DFT results

When the reaction H(g) → H(surface) on H adsorbed on clean Cu(111), coverage 27.3 nm⁻² (surface unit cell of 0.66 nm²) is calculated with rev-vdW-DF2//r2SCAN+rVV10 (remark: r2SCAN+rVV10 missed its lab check; a rebuilt layer, which a real surface needn't reach), the mean reaction energy (from zero up to this coverage) is -2.34 eV.